First-principles data

Calculations on the reaction [O]* + MoO2Cl2 → Cl* + [O]MoO2Cl* at a full inhibitor layer of pivalic acid (bound by tBuCOOH → C5H9O* + O* + ½ H2; 2.6 per nm²) on clean (110) facet of Mo (1.54 nm² periodic slab, gas held at 10 Pa) with transition-state theory on rev-vdW-DF2//r2SCAN+rVV10 (remark: not checked against measurements; from a constrained structure, not a true saddle; the top may be a constrained point on the way into the layer; with estimated vibrations) yield a log10 of the rate constant of the reaction from the adsorbed state in s⁻¹ (400 °C) of 9.9.

With transition-state theory with Eckart tunneling on PBE0-D3(BJ)//ωB97X-D3(BJ), we obtain for the homogeneous gas reaction WO2Cl2 + H2O → WO(OH)2Cl2 (addition route) (remark: not checked against measurements; may be far slower at low pressure) a log10 of the rate constant in cm³ molecule⁻¹ s⁻¹ (100 °C, high-pressure limit) of -19.2, a log10 of the rate constant in cm³ molecule⁻¹ s⁻¹ (200 °C, high-pressure limit) of -18.2, a log10 of the rate constant in cm³ molecule⁻¹ s⁻¹ (300 °C, high-pressure limit) of -17.4 and a log10 of the rate constant in cm³ molecule⁻¹ s⁻¹ (400 °C, high-pressure limit) of -16.8.

Calculations on La on Ge's site in zinc-blende GeSi (space group F-43m) (ordered model, charge -1, La relaxed off the site, like an interstitial beside a vacancy, no free-carrier scattering, 1e20 defects/cm³, 300 K, relaxation-time approximation) with r2SCAN + T-matrix and Boltzmann transport (remark: this method missed its lab check on dopants that give free carriers; the real, disordered material conducts heat much less well; rough, as an atom is too loosely held to be harmonic) yield a phonon frequency (below which 50% of the heat is carried) of 1.2 THz and a phonon mean free path (below which 50% of the heat is carried) of 120 nm.

With HSE, we obtain for V_O–H complex near the a-HfO2/a-InGaZnO4 interface (at a depth of 5.7 Å in amorphous HfO2 from interface 1) (remark: one site in one model; shallow levels aren't counted; the passivant doesn't stay bonded at the defect; includes a wider rearrangement of the stack) a stable charge across the gap of amorphous InGaZnO4 of 3 e.

Calculations on a free-standing (111) film of 3 cation layers cut from monoclinic (P21/c) Hf0.5Zr0.5O2 (Hf and Zr in alternate planes, with 4 H2O taken up on each face per 49 Å² cell) with r2SCAN+rVV10 (remark: not checked against measurements; sensitive to the arrangement of H; the k-mesh can miss a band edge) yield an electron affinity (from the bulk band edge, face with the higher vacuum level) of 2.12 eV and an electron affinity (from the bulk band edge, face with the lower vacuum level) of 2.01 eV.

With B2GP-PLYP-D3(BJ)//ωB97X-D3(BJ), we obtain for the gas-phase dissociative electron attachment e⁻ + MoO2Cl2(OMe2) → MoO2Cl(OMe2) + Cl⁻ (remark: not checked against measurements) a thermochemical threshold energy at 0 K of 0.22 eV.

With optB88-vdW//r2SCAN+rVV10, we obtain for HfCl4 adsorbed on a full inhibitor layer of aniline (bound by aniline + OH* → C6H6N* + H2O; 3.8 per nm²), less one molecule per cell, on amorphous RuO2 film on Ru(0001) bearing 3.8 OH/nm² (model of the native oxide on Ru) (1.57 nm² surface unit cell) (remark: not checked against measurements; its electronic state is in doubt; one patch of a glass that a learned potential made) a molecular adsorption energy (negative if bound) of -1.53 eV.

Calculations on Er-doped polar orthorhombic Hf0.5Zr0.5O2 (Pca2₁) with Er on 12.5% of cation sites and charge-compensating vacancies on 3.12% of O sites (stress-free, single Hf14Zr14Er4O62 special quasirandom structure, collective polarization reversal through the Pbcm intermediate with oxygen crossing the cation planes) with HSE06 on r2SCAN+rVV10 geometries (remark: not checked against measurements) yield a switching barrier of 191.8 meV per formula unit.